compound, method, remark, Ea relative to separately adsorbed reactants [eV]
reaction Ru(EtCp)2* + O* → Ru(EtCp)* + cyclo[C(CH2CH3)(O)CHCHCHCH]* on Ru(0001), RPBE//rev-vdW-DF2, "the path may rise further; only an estimate, as no saddle converged", 1.22